DFT results

We ran r2SCAN on HSE06 geometries on the carbon–germanium complex (C$_{i}$–Ge$_{Si}$) in c-silicon (charge +1, spin 1/2, about Cs symmetry, nucleus: Si with 4 Si at 2.34 to 2.36 Å, 3.31 Å from the atom with the most spin, mean of 2 alike) (remark: sensitive to the k-mesh) and found that its net spin on the atom (in its Voronoi cell) is 0.037 electrons.
When the vacancy–titanium complex (V$_{C}$–Ti$_{Si}$) in 4H-silicon carbide (space group P6$_{3}$mc, no. 186) (4H polytype, charge +1, spin 1/2, on the hexagonal site of C and the quasi-cubic site of Si, about Cs symmetry, nucleus: Si with 4 C at 1.89 to 1.91 Å, 3.37 Å from the atom with the most spin) is calculated with HSE06, the net spin on the atom (in its Voronoi cell) is 0.004 electrons, the net s spin on the atom (in its PAW sphere) is 0.002 electrons and the net p spin on the atom (in its PAW sphere) is 0.002 electrons.